DFT results

Hg2Cd6S7Se in P3m1, -1% biaxial strain in the (11-20) plane / hybrid DFT (HSE06) / unit-cell parameter a: 4.179 Å / lattice parameter c: 27.07 Å / ρ: 5.536 g cm⁻³ / ⟨d_NN⟩: 2.553 Å / shortest Cd–neighbor distance in the first coordination shell: 2.544 Å / largest Cd–ligand distance in the first coordination shell: 2.612 Å
NbW3S4Se4 in #44, uniaxial strain ε = +3% along [001] / r2SCAN+D3(BJ) / unit-cell parameter a: 3.253 Å / lattice constant b: 25.28 Å / lattice parameter c: 5.835 Å / ρ: 7.535 g cm⁻³ / ⟨d_NN⟩: 2.462 Å / shortest Nb–neighbor distance in the first coordination shell: 2.467 Å